DFT results

Within HISS, AgBrCl3Ga (space group #1) (uniaxial strain ε = +2% along [100]) (remark: without LO-TO splitting) is found to have a top zone-centre optical mode of 374 1/cm. Within PET-OMat-S (machine-learned potential), Al3Ni2W (space group #123) is found to have an elastic stiffness coefficient c44 of 119.8 GPa, a VRH Poisson's ratio of 0.329, a longitudinal wave speed c_L in a polycrystal of 5.694 km/s, a S-wave velocity of the polycrystalline material of 2.872 km/s and a Debye temperature from elastic constants of 406.3 K. Hg2Mg2Se3Te (space group P-4m2) (+0.8% biaxial strain in the (100) plane) was studied in HSE06, where its calculated band-gap energy equals 0.9 eV. CN3Zr4 (space group #10) was studied in MACE-MPA-0 (machine-learned potential), where its bulk modulus equals 224 GPa. GeSc2Te4 (space group #166) was studied in r²SCAN+rVV10, where its wavenumber of the lowest-lying optical phonon at the Brillouin zone centre (negative if imaginary) equals 44.30 1/cm. Al2GaInSb4 (space group #111) was studied in GW (G0W0 from r²SCAN), where its calculated band-gap energy equals 1.0 eV. Within r2SCAN, Al2CaTe4 (space group #125) (+1% biaxial strain parallel to (001)) (remark: without LO-TO splitting) is found to have a top zone-centre optical mode of 370 1/cm. Within r2SCAN, AlInWO6 (space group P312) (+2% biaxial strain in the (10-10) plane, other dimensions held) (remark: without LO-TO splitting) is found to have a top zone-centre optical mode of 806 1/cm. Within SOGGA, O4SiZn2 (space group #164) is found to have a wavenumber of the lowest-lying optical phonon at the Brillouin zone centre (negative if imaginary) of 36.88 1/cm, an average ε_∞ of 3.741, an orientationally averaged refractive index in the long-wavelength limit of 1.934 and a linear birefringence (e-ray index minus o-ray index) of 0.043. Experiment gives O4SiZn2 (rhombohedral, R-3) a size of the birefringence of 0.02. Experiment gives O4SiZn2 (willemite) a refractive index of 1.691 (natural mineral). L21 NbNi2Sn was studied in HSE06 (remark: without LO-TO splitting), where its top zone-centre optical mode equals 190 1/cm. AsBa3Be3H3P2 (space group #146) was studied in r²SCAN+D3(BJ) (remark: doubtful: it includes the strain energy of another functional's geometry), where its ΔE_f equals -0.8 eV/atom. Cd2Fe3Si (space group R-3m) (+0.8% biaxial strain in the (0001) plane) was studied in r2SCAN, where its lattice parameter along the a axis equals 5.223 Å, its unit cell dimension c equals 11.34 Å, its calculated density equals 7.822 g/cc, its mean NN distance equals 2.544 Å, its minimum distance from Fe to its nearest neighbors equals 2.417 Å and its longest center-to-vertex distance in the Fe coordination polyhedron equals 2.963 Å.